formula  space group  case  theory  remark  substitution energy [eV]
Ti6IrBi  #200  point defect Cu_{Ir}, 1 in 4  PET-OMat-S (machine-learned potential)  -  2.0
Mg3WN4  Pmn21  V substituting for W, 1 in 4  PET-OMat-S (machine-learned potential)  -  0.8
CuBS2  #122  point defect Br_{S}, 1 in 16  DFT (PBEsol)  doubtful  2.1
HfSn3S8  #6  point defect Nb_{Sn} (site 2 of 3), 1 in 6  MACE-MPA-0+D3(BJ) (machine-learned potential)  -  -1.4
ZnBi2MnO6  #146  point defect Cd_{Zn}, 1 in 4  HSE06 hybrid DFT  -  1.2
H6AsNO4  #122  point defect W_{As}, 1 in 4  DFT (PBEsol)  doubtful: it relaxed to a cell whose proportions differ from the given one's by over 8%  -1.2
Ga2SnBi2  I4/mmm  Sb substituting for Bi, 1 in 10  r2SCAN meta-GGA  doubtful: it includes the strain energy of another functional's geometry  0.0
orthorhombic lanthanum scandate  #62  point defect Hf_{Sc}, 1 in 8  DFT (PBEsol)  -  1.6
ScCuZnAl  #216  point defect Ti_{Sc}, 1 in 8  DFT (PBEsol)  -  0.7
lithium peroxide (LiO)  #136  point defect Na_{Li}, 1 in 16  LAK  doubtful: it includes the strain energy of another functional's geometry  0.9
B20 PtAl  -  point defect Cu_{Al}, 1 in 16  BEEF-vdW  doubtful: it includes the strain energy of another functional's geometry  1.9
Zr2CoZn  #123  point defect Nb_{Zr}, 1 in 16  MACE-MPA-0 (machine-learned potential)  -  0.3
Ba5V5O14  #164  point defect P_{V} (site 2 of 3), 1 in 5  DFT-LDA  doubtful: it includes the strain energy of another functional's geometry  3.4
TaRu5Al4  #123  point defect Mn_{Ru} (next to 4 Al, 6 Ru and 4 Ta), 1 in 20  DFT (PBEsol)  -  0.8
A15 Nb3Au  -  point defect Sc_{Nb}, 1 in 24  DFT (PBEsol)  -  -0.4
strontium metasilicate (SrSiO3)  #2  point defect Ba_{Sr} (site 3 of 3), 1 in 6  PBEsol+D3(BJ)  doubtful: it includes the strain energy of another functional's geometry  0.0